At the DD-PBE0 on HSE06 geometries level, the Si-Lu pair (Si_Hf–Lu_Hf) in monoclinic hafnium oxide (charge 0, spin 1/2, about C1 symmetry, nucleus: Hf with 7 O at 2.05 to 2.23 Å, 2.16 Å from the atom with the most spin) (remark: a lower, rearranged state exists; the isotropic part lacks core polarization) shows an isotropic hyperfine coupling constant of ¹⁷⁷Hf of -9.05 MHz and a dipolar ¹⁷⁷Hf hyperfine coupling constant T (A∥ = a_iso + 2T) of -0.45 MHz.